compound & system & theory & remark & result \\
\hline
CdTe (space group F-43m) doped with 2.3×10²⁰ cm⁻³ I occupying 1.56% of the Te sublattice & non-SOC calculation, ordered array of charge-neutral dopants, undoped r2SCAN+rVV10 cell parameters & TASK on r2SCAN geometries & not checked against measurements & number of free electrons per dopant 1 \\
InSb (space group F-43m) doped with 9.0×10²⁰ cm⁻³ Se occupying 6.25% of the Sb sublattice & non-SOC calculation, ordered array of charge-neutral dopants, undoped r2SCAN+rVV10 cell parameters & HSE06 on r2SCAN geometries & not checked against measurements & number of free electrons per dopant 1; calculated band gap of the undoped host 0.315 eV \\